Computed values

When trigonal Zr2TaFe6 (space group P-3m1, No. 164) is calculated with GGA-PBEsol, the ρ is 9.62 g cm⁻³, the energy above the convex hull of competing phases is 26 meV per atom and the Fermi-level density of states is 1.05 per eV per atom.
We ran r2SCAN meta-GGA on trigonal ZnHfRuO6 (space group P-31c, No. 163) and found that its ρ is 7.29 g cm⁻³, its energy above the convex hull of competing phases is 126 meV per atom, its atomisation energy per atom is 5.38 eV/atom and its Fermi-level density of states is 0.33 per eV per atom.
We ran r²SCAN+rVV10 on tetragonal Nb2OTe2 (space group I4/mmm, No. 139) and found that its ρ is 6.47 g cm⁻³, its energy above the convex hull of competing phases is 94 meV per atom, its atomisation energy per atom is 5.43 eV/atom and its Fermi-level density of states is 0.48 per eV per atom.
When trigonal SnC (space group P-3m1, No. 164) is calculated with r²SCAN+rVV10, the ρ is 4.70 g cm⁻³, the energy above the convex hull of competing phases is 278 meV per atom, the atomisation energy per atom is 5.31 eV/atom and the Fermi-level density of states is 0.45 per eV per atom.
When monoclinic AlIrO3 (space group Pc, No. 7) is calculated with r2SCAN meta-GGA, the ρ is 8.96 g cm⁻³, the energy above the convex hull of competing phases is 127 meV per atom, the atomisation energy per atom is 5.80 eV/atom and the Fermi-level density of states is 0.28 per eV per atom.
We ran r²SCAN+rVV10 on cubic Tl2Sn2S3 (space group I213, No. 199) and found that its ρ is 5.70 g cm⁻³, its energy above the convex hull of competing phases is 112 meV per atom and its atomisation energy per atom is 3.36 eV/atom. Experiment gives Tl2Sn2S3 (monoclinic) a density of 6.54 g/cm³.
We ran r2SCAN meta-GGA on tetragonal AgScMoO5 (space group P-4, No. 81) and found that its ρ is 3.42 g cm⁻³, its energy above the convex hull of competing phases is 74 meV per atom and its atomisation energy per atom is 5.60 eV/atom.
We ran r²SCAN+rVV10 on tetragonal BiIr2O7 (space group P4122, No. 91) and found that its ρ is 9.19 g cm⁻³, its energy above the convex hull of competing phases is 77 meV per atom, its atomisation energy per atom is 4.66 eV/atom and its Fermi-level density of states is 0.42 per eV per atom.
We ran r²SCAN+U on monoclinic Li2Zn6FeAlO8(CO3)2 (space group Pc, No. 7) and found that its ρ is 4.31 g cm⁻³ and its energy above the convex hull of competing phases is 53 meV per atom.
When Sc3O5 (space group P21/c) is calculated with r2SCAN meta-GGA, the ρ is 3.53 g cm⁻³, the energy above the convex hull of competing phases is 108 meV per atom and the atomisation energy per atom is 6.80 eV/atom.
When miguelromeroite (Mn5(HAsO4)2(AsO4)2·4H2O) is calculated with r²SCAN+U, the ρ is 3.66 g cm⁻³ and the energy above the convex hull of competing phases is -6 meV per atom. In the lab, it shows a density of 3.72 g/cm³ (villyaellenite, calculated from X-ray cell).
We ran r2SCAN meta-GGA on orthorhombic Mg3BeO4 (space group Pca21, No. 29) and found that its ρ is 3.40 g cm⁻³, its energy above the convex hull of competing phases is 72 meV per atom and its atomisation energy per atom is 5.44 eV/atom.